OFR2 run on La2NiN2 [I4/mmm], point defect C_{N}, 1 in every 10 substituted (remark: doubtful: the average over energy may be far from the value at the Fermi level itself, and can even change the other way) finished: N(E) within ~0.4 eV of E_F = 0.500 states/eV per atom
PBEsol run on Y2TaNbN4O2 [Pm] finished: K_0 = 179 GPa
HSE06 run on Ti3CuGa3 [C2/m], neutral point defect V_{Ga} (next to 4 Ga and 7 Ti), supercell of 42 atoms finished: N(E) within ~0.4 eV of E_F = 0.504 states/eV per atom
LDA run on LaYAl2 [P4/mmm] finished: N(E) within ~0.4 eV of E_F = 0.512 states/eV per atom
r2SCAN run on CoRh3Sb8 [P1] finished: mean atomic volume = 21.6 A^3/atom
Stillinger-Weber (force field) run on Zn6Cd2SeTe7 [Pmm2] finished: transverse acoustic velocity v_T in polycrystalline form = 2.047 km/s, Debye temperature Θ_D from the average sound velocity = 222.4 K
r2SCAN run on ScCu2Si [Cmcm] finished: a-axis length = 3.858 angstrom, b-axis length = 9.463 angstrom, unit-cell parameter c = 6.348 angstrom
TM run on Ta8Pt [I4/mmm] finished: N(E) within ~0.4 eV of E_F = 0.842 states/eV per atom
LDA+U run on MgV2O6 (magnesium metavanadate) [C2/m], point defect Sn_{V}, 1 in every 12 substituted (remark: doubtful: a label or description may not fit the structure that was computed) finished: computed largest energy gap near the Fermi level = 2.507 eV, computed electronic gap between occupied and empty levels = 0.000 eV
PBEsol run on 1T-niobium disulfide finished: N(E) within ~0.4 eV of E_F = 0.531 states/eV per atom
SevenNet-l3i5 (machine-learned potential) run on YSc3Ni4 [R-3m], neutral point defect Sc_{Ni} (11-fold site), 32-atom supercell, elemental reference states finished: energy of formation = 1.84 eV
HSE06 run on Ta10Nb3 (010) [P-1], 5.4 Å slab (remark: doubtful: it includes the strain energy of another functional's geometry) finished: specific surface energy = 3.02 J/m^2